Computed values

Formula, Space group, Theory, Remark, Result
AgTe3, Im-3m, r2SCAN+rVV10, -, bulk modulus B 60 GPa
tetragonal AlGaMgSe4, I-4, HSE, -, calculated Eg (direct) 3.37 eV; bandgap calculated with spin–orbit coupling (SOC) 3.25 eV; calculated minimum direct band gap with spin-orbit coupling 3.25 eV
orthorhombic Pd3Ba2As, Pmm2, r²SCAN, -, ρλ along the worst axis 82.1 ×10⁻¹⁶ Ω m²
monoclinic Pu2KCs3Br9, C2/m, r2SCAN+rVV10, -, E_form -1.99 eV per atom
orthorhombic Sc2CaS4, Cmcm, r²SCAN, -, average net Bader charge per Ca atom 1.54 e; average net Bader charge per Sc atom 1.88 e; average net Bader charge per S atom -1.33 e
MgAg2Ga2, I4/mmm, r²SCAN, -, ε1 at 633 nm -19; ε2 at 633 nm 19
monoclinic Bi2Y4AsTe, P2/m, r2SCAN+rVV10, -, unscreened Drude ħω_p 3.46 eV; minimum unscreened plasma energy over polarizations 3.39 eV; lowest plasmon energy ħω_pl 0.87 eV; width Δ(ħω) of the transparency band above the plasmon 0.00 eV; opaque-surface solar absorptance α_sol 62 %; visible transmittance T_vis at a film thickness of 10 nm 41 %
orthorhombic InPtCa2, Amm2, r²SCAN, -, ρλ along the worst axis 31.7 ×10⁻¹⁶ Ω m²
SrZnAl, C2/m, r²SCAN, -, Im ε_inter at ħω = 3 eV 13; Im ε_inter at ħω = 5 eV 4.0
monoclinic IrSr3O6, P21/c, r2SCAN shifted to the HSE06 gap, -, "long-wavelength refractive index 2.24; high-frequency dielectric constant 5.03; refractive index at 589 nm 2.57; double refraction at long wavelengths 0.055; optical anisotropy Δn (589 nm) 0.205; E_onset (direct absorption, α = 1/μm) 2.30 eV"
Li3EuMnN3, R-3, r²SCAN, -, μ_Eu 6.57 μ_B; μ_N -0.04 μ_B
Ni12AgSb3, P4/mmm, r²SCAN, -, E_form -0.01 eV per atom
ScPt4ZnGa2, P4/mmm, r²SCAN, -, 3d-projected local density of states at the Fermi level per eV per scandium atom 0.35; 5d-projected local density of states at the Fermi level per eV per platinum atom 0.18; 3d-projected local density of states at the Fermi level per eV per zinc atom 0.006; 4s-projected local density of states at the Fermi level per eV per gallium atom 0.064; 4p-projected local density of states at the Fermi level per eV per gallium atom 0.29
orthorhombic Al5Zn3Sr2, Ibam, r²SCAN, -, average net Bader charge per Sr atom 1.33 e; average net Bader charge per Zn atom -1.22 e; average net Bader charge per Al atom 0.20 e
orthorhombic W3Sc2Si4, Pnma, r²SCAN, -, Si–Si nearest-neighbor distance 2.48 Å; shortest W–Si bond length 2.49 Å; shortest Sc–Si bond length 2.69 Å
orthorhombic Sn2Rb6S7, P212121, r2SCAN+rVV10, -, shortest Sn–S bond length 2.35 Å; shortest Rb–S bond length 3.19 Å
orthorhombic GaTi3C, Cmmm, r²SCAN, -, shortest Ti–C bond length 2.05 Å; shortest Ti–Ga bond length 2.88 Å
CaAg6Zn6, Immm, r²SCAN, -, ε1 at 633 nm -20; ε2 at 633 nm 12
Pr2Co12P7, P-6, r²SCAN, -, rigidity modulus 103 GPa; E-modulus 261 GPa; Poisson ratio (ν) 0.27; ρ 7.72 g/cm^3; bulk modulus B 186 GPa; A^U 0.02
monoclinic TiHf2S4, C2/m, r²SCAN, -, shortest Ti–S bond length 2.49 Å; shortest Hf–S bond length 2.53 Å
La2NiPt3P4, P-4m2, r²SCAN, -, bandgap calculated with spin–orbit coupling (SOC) 0.00 eV
cubic Pu3PbK4O12, Im-3m, r2SCAN shifted to the HSE06 gap, -, direct absorption coefficient at 589 nm 0.00 per μm; maximum theoretical PV efficiency for a 0.5-micrometer-thick absorber (direct absorption only) 15.6 %
tetragonal Cr5B3, I4/mcm, r²SCAN, -, average net Bader charge per Cr atom 0.68 e; average net Bader charge per B atom -1.13 e
cubic CoF2, Fm-3m, r2SCAN+U, -, average electron effective mass 7.90 mₑ
C10H16Li4N2O10, P-1, r2SCAN+rVV10, -, elastic modulus c11 64.2 GPa; elastic modulus c12 22.0 GPa; elastic modulus c13 17.7 GPa; elastic modulus c22 39.0 GPa; elastic modulus c23 13.4 GPa; elastic modulus c33 34.1 GPa
Ta2BP, P63/mmc, r²SCAN, -, average interband contribution to Im(ε) in the 800–2500 nm range 33
monoclinic KRbGe2Br6, C2/c, r2SCAN+rVV10, -, magnitude of the K quadrupole coupling constant 0.773 MHz; highest nuclear quadrupole resonance frequency of potassium 0.396 MHz; Vzz at the Ge nucleus -7.75 ×10²¹ V/m²; Ge-site field-gradient asymmetry parameter 0.27; magnitude of the Ge quadrupole coupling constant 36.7 MHz; highest nuclear quadrupole resonance frequency of germanium 6.08 MHz
cubic Laves phase Co2Sc, -, r²SCAN, -, unscreened Drude ħω_p 3.65 eV; lowest plasmon energy ħω_pl 9.41 eV; Q_LSP (−ε′/ε″) at 633 nm 0.33; opaque-surface solar absorptance α_sol 37 %; visible transmittance T_vis at a film thickness of 10 nm 21 %; average interband contribution to Im(ε) in the 800–2500 nm range 47
Pt14AuIn, Amm2, r²SCAN, -, Vzz at the In nucleus 3.71 ×10²¹ V/m²; In-site field-gradient asymmetry parameter 0.58; magnitude of the In quadrupole coupling constant 69.3 MHz; highest nuclear quadrupole resonance frequency of indium 11.2 MHz
trigonal HfAgKCl6, P-31c, r2SCAN+rVV10 shifted to the HSE06 gap, -, ordinary refractive index at 589 nm 1.79; refractive index nc at 589 nm 1.76
triclinic C18H24N2O4, P-1, r2SCAN+rVV10, -, average net Bader charge per C atom 0.30 e; average net Bader charge per H atom 0.10 e; average net Bader charge per O atom -1.25 e; average net Bader charge per N atom -1.35 e
tetragonal Rh2YGeSi, P4/nmm, r²SCAN, "metallic, and in good metals electrons carry most of the heat", ratio of bulk to shear moduli (K/G) 2.90; P-wave velocity VP 5.51 km s⁻¹; vt 2.68 km s⁻¹; Debye velocity 3.01 km s⁻¹; Debye temperature 349 K; theoretical minimum κL 0.92 W/mK